Calculated properties

Crystal & Space group & Method & Ratio of absorption cross-section to particle volume for a small sphere suspended in water at wavelengths of 400 to 700 nm [μm²/μm³] & Ratio of absorption cross-section to particle volume for a small sphere suspended in water at wavelengths of 700 to 1350 nm [μm²/μm³] \\
\hline
Al$_{6}$CuSi$_{2}$ & No. 189 & r²SCAN & 5.9 & 2.3 \\